First-principles data

Task: estimate the PET-OMAD-S+D3(BJ) (machine-learned potential) result for InGaAlN$_3$ (space group No. 4).
Answer: Debye temperature from elastic constants 557.2 K

Task: estimate the PBE result for a Ta$_2$NbC$_3$(100) slab (space group No. 12) (slab thickness = 13.3 Å).
Answer: theoretical E$_{gap}$ 0.00 eV

Q: What does PBEsol give for $\mathrm{V_{Ba}}^{0}$ in Ba$_2$FeNbO$_6$ (barium iron niobate) (space group No. 123) (30-atom cell, chemical potentials of the pure elements) (remark: not the ground state)?
A: The energy of formation is 6.44 eV.

Q: What does r2SCAN give for $\mathrm{V_{Ta}}^{0}$ (site 1 of 3) in ZrTa$_5$C$_6$ (space group No. 164) (supercell size: 48 atoms)?
A: The DOS within ~0.4 eV of E$_F$ is 0.248 states/eV per atom.

Q: What does HSE06 give for $\mathrm{Hf_{Nb}}$ in high-temperature tetragonal niobium oxyphosphate (1/4 substitution) (remark: doubtful: a missing or small moment may come from starting with too little spin, or none)?
A: The total magnetization of the cell is 0.000 Bohr magnetons and the largest local magnetic moment (spin contribution) is 0.002 Bohr magnetons.

Q: What does PBEsol give for $\mathrm{Ba_{La}}$ in LaRu$_3$Si$_2$ (space group No. 191) (1/9 substitution) (remark: doubtful)?
A: The substitutional energy is 2.12 eV.

Task: estimate the PET-OMAD-S (machine-learned potential) result for a Pt$_4$GeSi(010) slab (space group No. 12) (slab thickness = 8.0 Å).
Answer: E$_{surf}$ 1.65 J m-2

Task: estimate the PBEsol result for Sc substituting for Ga (site 3 of 3) in Ga3AlO6 (space group Cm) (1 in 9).
Answer: substitutional energy -3.25 eV